Calculated properties

Ta₄W₃ (Cm, #8)
functional: DFT (PBEsol)
elastic Debye temperature θD: 286.1 K

Ti2Ta2Pt4Al3Cu5 (Fmm2)
functional: PET-OMat-S (machine-learned potential)
elastic Debye temperature θD: 279.1 K